{"formula": "Mn3Sn", "sg": "P63/mmc", "case": "(0001) surface, 4.3 Å film", "xc": "SevenNet-l3i5 (machine-learned potential)", "surface energy [J/m²]": 1.09}
{"formula": "C4GeSi3", "sg": "Cm, no. 8", "case": "(010) face, 4.3 Å thick film", "xc": "DFT (PBE)", "surface energy [J/m²]": 1.38}
{"formula": "fluorite-type CoSi2", "sg": "Fm-3m", "case": "(110) surface, 3.8 Å film", "xc": "DFT (PBE)", "remark": "doubtful: it includes the strain energy of another functional's geometry", "surface energy [J/m²]": 1.61}
{"formula": "α-dilithium oxide", "case": "(110) face, 13.1 Å thick film", "xc": "DFT (PBE)", "surface energy [J/m²]": 0.92}
{"formula": "magnesium monoxide", "sg": "Fm-3m, no. 225", "case": "(110) face, 18.0 Å thick film", "xc": "DFT (PBEsol)", "remark": "doubtful: it includes the strain energy of another functional's geometry", "surface energy [J/m²]": 2.29, "expt.": "MgO (Fm-3m): mean surface energy = 1.2 J/m² (approximate experimental value)"}
{"formula": "MgSn", "sg": "Pmmn, no. 59", "case": "(100) face, 8.9 Å thick film", "xc": "DFT-LDA", "surface energy [J/m²]": 0.70}
{"formula": "stishovite (SiO2)", "sg": "P42/mnm", "case": "(110) surface, 11.9 Å film", "xc": "rigid-ion Morse (force field)", "surface energy [J/m²]": 1.82, "expt.": "SiO2 (amorphous): mean surface energy = 0.259 J/m² (296 K, surface enthalpy, dried precipitated silica gel, heat of solution calorimetry)"}
{"formula": "Co2GeSi", "sg": "P21, no. 4", "case": "(001) face, 9.0 Å thick film", "xc": "CHGNet 0.3.0 (machine-learned potential)", "surface energy [J/m²]": 1.13}